Computed values

formula; case; method; remark; energy of adsorption, negative when adsorption is favorable [eV]
C₂H₆ on trimethylsilylated α-cristobalite SiO₂(101) (2.4 OSiMe3 and 2.4 OH per nm²); coverage 0.61 per nm², intact; r2SCAN+rVV10 in VASP; "not checked against measurements; one of several forms of this termination"; -0.32
HCHO adsorbed on Si(100)-(2×1), with one OH and one H on each dimer, and every OH on the same side of the row; coverage 0.85 per nm², intact; RPBE-D3//r2SCAN+rVV10; "not checked against measurements; at best metastable, as a reacted form is lower in r2SCAN+rVV10"; -0.44
BuSH adsorbed on amorphous HfO2 with 6.7 OH per nm²; coverage 0.84 per nm², intact; ωB97M-V//r2SCAN+rVV10; "not checked against measurements; one small patch, and a learned potential made the glass"; -1.16
Hf(OMe)4 adsorbed on hydroxylated α-Al2O3(0001), with 15.3 bridging OH per nm²; coverage 0.73 per nm², intact; r2SCAN+rVV10; "not checked against measurements; counts from the monomer, though the vapour can be largely dimers"; -1.89